DFT results

La2NiRh4Sb3 (P-4m2); DFT (r2SCAN); magnetisation: 0.046 T; spin polarisation at Fermi level: -38 %
Cs3UPu2Se6 (C2/m); r2SCAN+rVV10; magnetisation: 0.37 T